Calculated properties

Task: estimate the WC result for HfO2 (hafnium dioxide) in Pa-3.
Answer: conduction-band effective mass 0.65 m_0

Q: What does HSE06 give for the cesium potassium lead arsenide CsKPb2As2 in P3m1?
A: The conduction-band effective mass is 0.35 m_0.

Q: What does r2SCAN give for the potassium indium bromide K3In2Br5 in I4/mmm (ε_biax = -3.6% in the (100) plane)?
A: The conduction-band effective mass is 0.35 m_0.

Task: estimate the LDA result for C6H7NO3 in P21/m (at 6 GPa).
Answer: conduction-band effective mass 2.53 m_0

Task: estimate the PBEsol result for MgS (magnesium sulphide) in R3m.
Answer: conduction-band effective mass 0.25 m_0

Task: estimate the mBJ result for CSe2 (carbon diselenide) in Pa-3 (external pressure of 6 GPa).
Answer: conduction-band effective mass 1.39 m_0

Task: estimate the rVV10 result for HgInTeI in P3m1 (+1.6% biaxial strain in the (0001) plane, other dimensions held).
Answer: conduction-band effective mass 0.19 m_0

Task: estimate the r2SCAN result for a sheet of Ge2Bi2S5.
Answer: conduction-band effective mass 0.17 m_0